First-principles data

Ba₄SiGeS₄Se₄ in Pm, No. 6 / DFT-r2SCAN / cell parameter a: 6.979 Å / b lattice parameter: 6.880 Å / lattice constant c: 9.049 Å / crystal density: 4.413 g/cm^3 / mean distance to the closest neighbouring atom: 2.506 Å / lattice angle β of the conventional cell: 108.7 °